DFT results

## InCu₃S₂ in C2/m, no. 12
DFT-PBEsol results
remark: without LO-TO splitting
highest Γ-point phonon frequency: 331 cm-1

## Mg₂PAt in I-42d, no. 122
PET-MAD-S 1.6+D3(BJ) (machine-learned potential) results
remark: without LO-TO splitting
highest Γ-point phonon frequency: 435 cm-1

## Ba2IrZnO6 in Fm-3m, +2% biaxial strain in the (001) plane
DFT (r2SCAN) results
remark: not the ground state; without LO-TO splitting
highest Γ-point phonon frequency: 726 cm-1

## YPtNi in Imma
hybrid DFT (HSE06) results
remark: without LO-TO splitting
highest Γ-point phonon frequency: 262 cm-1

## Nb₄Rh₄Sn₃Sb in P-43m, no. 215, biaxial ε∥ = +0.5%, (111) plane
PET-OMat-S (machine-learned potential) results
remark: without LO-TO splitting
highest Γ-point phonon frequency: 223 cm-1

## BaCuSn₃ in I4mm, no. 107, biaxial ε∥ = +0.5%, (100) plane
MACE-MPA-0 (machine-learned potential) results
remark: without LO-TO splitting
highest Γ-point phonon frequency: 162 cm-1

## LaLuCu2O2Se2 in P4mm
PBEsol+U results
remark: without LO-TO splitting
highest Γ-point phonon frequency: 489 cm-1

## La₂Mn₂O₃Te₂ in I4/mmm, no. 139, biaxial ε∥ = -0.8%, (100) plane
DFT (r2SCAN) results
remark: without LO-TO splitting
highest Γ-point phonon frequency: 436 cm-1